Computed values

Ir$_2$NpSi$_2$ in P4/nmm, #129, +0.75% uniaxial strain along [001]; r²SCAN+SOC (remark: not the ground state); magnetic moment: 0.67 μB per atom
Fe$_3$Ta$_2$Zr in P4/mmm, #123, spins ferromagnetic; HSE06 hybrid DFT; magnetic moment: 0.65 μB per atom
Cr$_2$TaTiN$_4$ in Pmm2, #25, at 4.5 GPa; SCAN (remark: doubtful); magnetic moment: 0.48 μB per atom
VZnO$_3$ in C2/c, #15, spins alternating (001) planes; HSE06 hybrid DFT; magnetic moment: 0.00 μB per atom